crystal  case  theory  remark  result
gas-phase reaction Hf(CH2Ph)Cl3 → HfCl3 + CH2Ph  -  ωB97M-V//PBE0-D3(BJ)  not checked against measurements  BDE_298 284.1 kJ/mol; ΔG_r at 298 K and 1 bar 232 kJ/mol; ΔG_r at 500 K and 1 bar 194 kJ/mol; ΔG_r at 700 K and 1 bar 156 kJ/mol
gas-phase reaction Ca(dmae)2 → Ca(dmae) + dmae  dmae: 2-dimethylaminoethoxo  CCSD(T)//PBE0-D3(BJ)  not checked against measurements  BDE_298 473.3 kJ/mol
gas-phase reaction CrO2I2 → CrO2I + I  -  r2SCAN-D4//PBE0-D3(BJ)  -  BDE_298 210.2 kJ/mol
the gas-phase reaction GeMe3(Me-amd) → GeMe3 + Me-amd  Me-amd: N,N'-dimethylacetamidinato  CCSD(T)//PBE0-D3(BJ)  not checked against measurements; the program warned about an electronic state  BDE_298 353.8 kJ/mol
gas-phase reaction In(nPr)3 → In(nPr)2 + nPr  -  ωB97M-V//PBE0-D3(BJ)  not checked against measurements  BDE_298 252.9 kJ/mol; ΔG_r at 298 K and 1 bar 191 kJ/mol; ΔG_r at 500 K and 1 bar 146 kJ/mol; ΔG_r at 700 K and 1 bar 102 kJ/mol
gas-phase reaction MoCl3(NH2)2 → MoCl2(NH2)2 + Cl  -  CCSD(T)//PBE0-D3(BJ)  -  BDE_298 281.5 kJ/mol
gas-phase reaction TaCl4(NH2) → TaCl3(NH2) + Cl  -  r2SCAN-D4//PBE0-D3(BJ)  -  BDE_298 393.4 kJ/mol
the gas-phase reaction MoCl3(OH)2 → MoCl3(OH) + OH  -  ωB97M-V//PBE0-D3(BJ)  not checked against measurements  BDE_298 268.5 kJ/mol; ΔG_r at 298 K and 1 bar 219 kJ/mol; ΔG_r at 500 K and 1 bar 185 kJ/mol; ΔG_r at 700 K and 1 bar 153 kJ/mol
the gas-phase reaction Mo(NEt2)4 → Mo(NEt2)3 + NEt2  -  ωB97M(2)//PBE0-D3(BJ)  not checked against measurements  BDE_298 295.9 kJ/mol
gas-phase reaction SiH3Br → SiH3 + Br  -  r2SCAN-D4//PBE0-D3(BJ)  -  BDE_298 373.8 kJ/mol
gas-phase reaction Ru(CO)4 → Ru(CO)3 + CO  -  CCSD(T)//PBE0-D3(BJ)  -  BDE_298 161.1 kJ/mol
gas-phase reaction TaCl4I → TaCl3I + Cl  -  r2SCAN-D4//PBE0-D3(BJ)  -  BDE_298 358.8 kJ/mol
the gas-phase reaction Si(NHiPr)(NMe2)3 → Si(NMe2)3 + NHiPr  -  ωB97M(2)//PBE0-D3(BJ)  not checked against measurements  BDE_298 449.9 kJ/mol
gas-phase reaction Mn(guan)2 → Mn(guan) + guan  guan: N,N'-diisopropyl-2-dimethylamidoguanidinato  ωB97M-V//PBE0-D3(BJ)  not checked against measurements  BDE_298 400.4 kJ/mol; ΔG_r at 298 K and 1 bar 333 kJ/mol; ΔG_r at 500 K and 1 bar 285 kJ/mol; ΔG_r at 700 K and 1 bar 236 kJ/mol
the gas-phase reaction B(NMe2)2(OiPr) → B(NMe2)2 + OiPr  -  PBE0-D3(BJ)  not checked against measurements  BDE_298 510.5 kJ/mol; entropy of reaction at 298 K and 1 bar 201 J/(mol K)
gas-phase reaction SiEtCl3 → SiCl3 + Et  -  r2SCAN-D4//PBE0-D3(BJ)  -  BDE_298 343.0 kJ/mol